vdW-DF gives intermetallic Cr3Fe2Ir4 (Immm) (remark: not the ground state; doubtful: it includes the strain energy of another functional's geometry) a formation energy referenced to the I4/mmm phases of Fe5Ir4 and Cr5Ir4 of -65.69 meV atom⁻¹. r²SCAN gives intermetallic CrFe4Ir4 (I4/mmm) (remark: doubtful: the cell and its end members may not have kept one structure) a formation energy referenced to the I4/mmm phases of Fe5Ir4 and Cr5Ir4 of -87.80 meV atom⁻¹.